the Mo3Ga3Si2As(131) surface in C2 was studied in r2SCAN+rVV10, where its E_surf equals 2.04 J m-2.
Within r2SCAN meta-GGA, the ScNb2Tc2(107) surface in I4/mmm is found to have an E_surf of 2.46 J m-2.